BiCu6O8 (Fm-3m, cubic) | DFT (r2SCAN) (remark: may be too low, without LO-TO splitting) | phonon cutoff frequency 557 cm⁻¹
Cs3RhO3 (Cmcm) | r2SCAN+rVV10 | phonon cutoff frequency 722 cm⁻¹ | frequency of the highest longitudinal optical (LO) mode at the Γ point 722 cm⁻¹ | average phonon frequency 201 cm⁻¹ | first-moment Debye temperature 386 K | maximum phonon gap width Δω_max 364 cm⁻¹ | ZPVE 37.4 meV atom⁻¹
Na3Sc(BO3)2 (P2_1/c, monoclinic) | DFT (r2SCAN) | phonon cutoff frequency 1404 cm⁻¹ | frequency of the highest longitudinal optical (LO) mode at the Γ point 1401 cm⁻¹ | average phonon frequency 450 cm⁻¹ | first-moment Debye temperature 864 K | maximum phonon gap width Δω_max 208 cm⁻¹ | ZPVE 83.7 meV atom⁻¹
Sr2BiInO6 (P21/c) | DFT (r2SCAN) | phonon cutoff frequency 655 cm⁻¹ | average phonon frequency 282 cm⁻¹ | first-moment Debye temperature 541 K | maximum phonon gap width Δω_max 43 cm⁻¹ | ZPVE 52.4 meV atom⁻¹ | mass-specific isochoric heat capacity at 298 K 0.350 J/(g K)